First-principles data

compound, space group, system, functional, result
C₈H₈OSe₂, P1̄, at 2 GPa, r2SCAN+rVV10, cell volume per atom 9.6 A^3/atom
NbTa₂Ge₂Si₄, Fmm2, -, vdW-DF3-opt1, heat of formation -0.34 eV per atom